Simulation summary

- a single Ti adatom at an A step (with a square microfacet) of Ni(111): RPBE distance to the nearest Ni atom (at the step's foot) 2.32 Å, Bader charge (at the step's foot) 1.15 e, magnitude of its Hirshfeld spin moment (at the step's foot) 0.47 μB
- adsorbate-free Si(100) with buckled Si-Si dimers in a p(2×2) arrangement, Cl atom (in Cl3Hf; bonded to Hf; one of 3 alike) of the adsorbed product of the step HfCl4 → HfCl3* + Cl*, surface coverage 0.85 nm⁻²: HSE06 ΔSCF on r2SCAN+rVV10 geometries (remark: not checked against measurements; the product may have lower forms) core-level Cl 2p3/2 binding-energy shift (relative to Cl bonded to Hf in gaseous HfCl4) -2.62 eV
- AlN, layered hexagonal, buckling suppressed by constraint, cation-site dopants Zn (8.33%) and Si (8.33%), εxx = εyy = +3% referred to the wurtzite phase's (0001) plane, one SQS realization, Al40Zn4Si4N48: r2SCAN+rVV10 effective coordination number of N 4.0, mean bond length of N 1.884 Å
- gaseous Pt(PF3)4, partial pressure 10 Pa in 100 Pa of N2: unimolecular rate theory on ωB97M(2)//PBE0-D3(BJ) (remark: the same calculation in ωB97M-V missed its lab check on main-group rates) log10 of an upper bound on the total one-step unimolecular decomposition rate in s⁻¹ (100 °C) 4.2, log10 of an upper bound on the total one-step unimolecular decomposition rate in s⁻¹ (200 °C) 6.1, log10 of an upper bound on the total one-step unimolecular decomposition rate in s⁻¹ (300 °C) 6.6, log10 of an upper bound on the total one-step unimolecular decomposition rate in s⁻¹ (400 °C) 6.7
- rutile SnO2, tin vacancy, q = -4: r2SCAN meta-GGA (remark: such values missed their lab check) initial-state O 1s binding-energy shift from the perfect crystal (mean over 2 atoms 2.1 Å from the defect's centre) -2.66 eV, initial-state O 1s binding-energy shift from the perfect crystal (mean over 4 atoms 2.2 Å from the defect's centre) -3.00 eV
- TiB2 [P6/mmm, #191], ruthenium in an interstitial position: r2SCAN meta-GGA (remark: not checked against measurements; may not be converged with the cell's size) solution energy (against bulk Ru) 10.84 eV
- gas-phase dissociative electron attachment e⁻ + MeC≡CMe → CH3CCCH2 + H⁻, parent molecule: 2-butyne: r2SCAN-D4//ωB97X-D3(BJ) (remark: not checked against measurements) thermochemical threshold energy at 0 K 2.83 eV
- SiO2(101) (α-cristobalite, single SiOH: 4.9 nm⁻²), surface O atom (bonded to Si, and to Hf of the adsorbate; 0.3 Å below the adsorbate-free surface's top heavy atom) beside the adsorbed product of the step O-HfCl3* + H2Se → O-HfCl2(SeH)* + HCl (earlier: HfCl4 binds at O-H and loses Cl as HCl), surface coverage 0.61 nm⁻²: HSE06 ΔSCF on r2SCAN+rVV10 geometries (remark: its lab check passed, but had no case like this; the product may have lower forms) core-level O 1s binding energy (from the vacuum level of the adsorbate-free surface, calibrated to one measured line) 537.14 eV, core-level O 1s binding-energy shift (relative to the substrate's own line) -0.81 eV
- surface step H2O* + F* → HF* + OH* on an Mo(110) slab carrying 10.7 preadsorbed F atoms per nm², supercell area of 1.12 nm²: rev-vdW-DF2 (remark: this method missed its lab check on clean surfaces' barriers; an adsorbed state may be short-lived; the layer has a lower arrangement that the search missed; the layer rearranges into a higher form than its reference, and a lower one may exist) reverse activation barrier from the separately adsorbed products 0.53 eV
- substitutional B at the W site 5.1 Å below the Si-terminated (112) surface of tetragonal WSi2, structural relaxation displaces boron from the site: r2SCAN+rVV10 on rescaled rev-vdW-DF2 geometries (remark: the same calculation in rev-vdW-DF2 missed its lab check on pure metals) substitution energy (B taken from gaseous BH3 minus 3/2 H2, W returned to solid W) 3.90 eV
- N dopant at the O site of amorphous In-Ga-O with cation ratio In:Ga = 1:2, O site originally coordinated by Ga (1.78 Å) and two In (2.05, 2.12 Å), EF at the CBM, referenced to ½N2 and ½O2: HSE06 hybrid DFT (remark: a learned potential made the glass; not checked against measurements, and a related check on crystals missed; one site in one model) formation energy (charge -1) 4.28 eV
- gas-phase dissociation CF3CHFCF3⁻ (much stretched) → CF3CHF⁻ + CF3, parent molecule: 1,1,1,2,3,3,3-heptafluoropropane: ωB97M-V//ωB97X-D3(BJ) (remark: not checked against measurements) dissociation energy at 0 K 2.64 eV
- single Cs atom on freestanding graphene containing a V6 pore (one missing hexagon), adsorption site, 66-atom periodic sheet: r2SCAN+rVV10 work function (on the atom's side) 3.60 eV
- a-Ga2O3, Ga atom (bonded to 4 O; 2.48 Å from the defect) at interstitial H (charge -1; as a hydroxyl; nearest metals Ga at 2.5 Å, Ga at 2.5 Å, Ga at 2.8 Å, Ga at 3.0 Å and Ga at 3.0 Å): r2SCAN meta-GGA (remark: such values missed their lab check; a learned potential made the glass; metals trap two of the electrons, and in HSE06 such forms are almost never as stable as charge +1; includes a lasting rearrangement of the glass) quadrupole coupling C_Q of ⁷¹Ga -11.8 MHz, field-gradient asymmetry η 0.26
- gaseous GeH2(AsH3), name: (arsine)dihydridogermanium: ωB97M-V//ωB97X-D3(BJ) (remark: not checked against measurements) vertical ionization energy 8.30 eV, adiabatic ionization energy 7.65 eV, adiabatic electron affinity (the anion is rearranged) 0.65 eV
- oxygen vacancy in an O-rich Mo(110)/a-Al2O3/Mo(110) stack (6.2 additional O per nm²), site coordinated to 1 Al and 3 Mo, 1.2 Å from the electrode's surface plane at interface 2, 8.9×10¹³ cm⁻²: LAK (remark: one site in one model; unstable Bader basins) number of Bader electrons that the electrode gains from the defect 0.88
- bare W(110), reaction [C2H3O2]* + Hf(OtBu)4 → OtBu* + [C2H3O2]Hf(OtBu)3* (Hf(OtBu)4 = tetrakis(tert-butoxo)hafnium) at a full inhibitor layer of acetic acid (bound by AcOH → C2H3O2* + ½ H2; 7.4 per nm²), less one molecule per cell,, 1.48 nm² cell, gas at 10 Pa: transition-state theory on optB88-vdW//r2SCAN+rVV10 (remark: not checked against measurements; from a constrained structure, not a true saddle; the final products' energy is unknown; with estimated vibrations) log10 of the net rate per site in s⁻¹, ignoring competing reactions (150 °C) -74.2, log10 of the net rate per site in s⁻¹, ignoring competing reactions (250 °C) -61.4, log10 of the net rate per site in s⁻¹, ignoring competing reactions (350 °C) -52.7
- diamond (C), substitutional chlorine impurity, charge -2, spin 1/2, about Cs symmetry, nucleus: C with 4 C at 1.54 to 1.56 Å, 2.55 Å from the atom with the most spin, mean of 2 alike: DD-PBE0 on HSE06 geometries isotropic ¹³C hyperfine coupling a 11.5 MHz, axial ¹³C hyperfine coupling b (A∥ = a + 2b) 1.03 MHz, net spin on the atom (in its Voronoi cell) 0.009 electrons
- SiH4 adsorbed on NH2/NH3-terminated GaN(0001), 3 NH2 and 1 NH3 per 4 top Ga atoms, molecularly adsorbed at 0.95 per nm²: r2SCAN+rVV10 (remark: the slab has an unscreened polarization field) net Bader charge on the adsorbate -0.01 e, vacuum level shift on adsorption 0.10 eV
- HfO2 (amorphous, 6.7 surface OH per nm²), Cl atom (bonded to Mo) of intact adsorbed MoO2Cl2, surface coverage 0.84 nm⁻²: PBEsol ΔSCF on r2SCAN+rVV10 geometries (remark: its lab check passed, but had no case like this; one small patch, and a learned potential made the glass) core-level Cl 2p3/2 binding energy (from the vacuum level of the adsorbate-free surface, calibrated to one measured line) 203.59 eV
- bare Cu(111), surface Cu atom (bonded to 9 Cu, and to In of the adsorbate; level with the adsorbate-free surface's top heavy atom; one of 3 alike) beside reacted (3-dimethylaminopropyl)dimethylindium (split into C6H15InN (on Cu) and CH3 (on Cu)), coverage 1.14 per nm²: r2SCAN+rVV10 (remark: other products may be lower) shortest bond length Cu-Cu 2.49 Å, longest bond length Cu-Cu 2.53 Å, bond length Cu-In (to the adsorbate) 2.70 Å
- CNH adsorbed on an aluminum-terminated γ-TiAl(110) slab: rev-vdW-DF2 net Bader charge on the adsorbate -2.03 e, work function change on adsorption (one adsorbate per 1.37 nm²) -0.22 eV, highest harmonic wavenumber of the adsorbate 3349 cm-1
- gaseous SiMe3(NCO)⁺, doublet, cation of: (isocyanato)trimethylsilane: ωB97X-D3(BJ) zero-point energy 3.341 eV
- aqueous cleavage of the Si-O bond of Si(OSiH3)2(OH)-OSiH3 (a cluster model of SiO2) by water (helped by NH4⁺), 3 additional explicit water molecules, 1 M etchant, associative mechanism: ωB97M-V/SMD//B3LYP-D4 (remark: this method missed its lab check; the change with temperature is unreliable) Gibbs energy barrier at 80 °C (largest rise from the reactants or any minimum reached first) 101.2 kJ/mol, log10 of the Eyring rate per bond in s⁻¹ (80 °C, 1 mol/L of etchant) -2.1
- a-HfO2/a-InGa3Zn2O8 stack, Hf atom (bonded to 7 O at 2.02 to 2.64 Å; 0.8 Å into the amorphous HfO2 from the interface) in a stack: r2SCAN ΔSCF on HSE06 geometries (remark: atoms' shifts narrowly missed their lab check; one small model of the interface; the frozen core made Hf's shifts 21% too large in test molecules) core-level Hf 4f binding-energy shift (relative to the mean line inside the amorphous HfO2) 0.04 eV
- amorphous SiOCN with 11% H (modelled as Si40O40N18C10H14), one NH3 molecule, at one cell's lowest site, centred 2.33 Å from the nearest atom of the undisturbed glass, closest contact N to Si 2.01 Å: r2SCAN on r2SCAN+rVV10 geometries (remark: not checked against measurements; the glass is a bond-switching model) solution energy (from the free gas, negative if bound) -0.63 eV
- CuAl2 [I4/mcm], B trapped at a vacancy of Cu, B next to 2 Cu and 8 Al: r2SCAN meta-GGA shortest B-Cu distance 2.28 Å, shortest B-Al distance 2.52 Å, distance of B from the nearest ideal Cu site (a vacated one) 0.00 Å
- InGaZnO4 (R3m) with [Sn_In] = 7.7×10²⁰ cm⁻³ (6.25% of all In sites), periodically doped crystal, Ga and Zn segregated by layer, neutral dopants, cell held at the pristine r2SCAN size and shape, no spin-orbit interaction: r2SCAN meta-GGA (remark: not checked against measurements) number of free electrons per dopant 1
- third transition state in the aqueous cleavage of the Si-O bond of Si(OH)3-OH by HF2⁻, 3 further explicit waters, etchant at 1 mol/L, associative path; at this point: Si-O breaks: ωB97M-V/SMD//B3LYP-D4 Si-O Wiberg bond order (bond to the leaving group) 0.22, intrinsic atomic orbital charge on the central Si 1.94 e, intrinsic atomic orbital charge on the leaving O -0.76 e
- Br/TiN(100) with 5.6 Br atoms nm⁻² adsorbed on the originally clean surface, reaction 1/2 Br2(g) → Br(surface), 0.71 nm² supercell: RPBE//r2SCAN+rVV10 (remark: not checked against measurements) mean reaction energy (from zero up to this coverage) -1.59 eV, mean reaction energy (from 2.8 per nm² up to this coverage) -1.41 eV
- wurtzite BeO, zinc substitutional on beryllium, q = -2: DFT (PBEsol) on-site force constant of Zn (softest direction) 10.1 eV/Å², on-site force constant of Zn (intermediate direction) 10.5 eV/Å², on-site force constant of Zn (stiffest direction) 17.6 eV/Å²
- pristine rutile GeO2(110): r2SCAN ΔSCF on r2SCAN+rVV10 geometries (remark: its lab check passed, but had no case like this) core-level O 1s binding energy (interior line, about 6 Å deep, from the vacuum level, calibrated to one measured line) 538.00 eV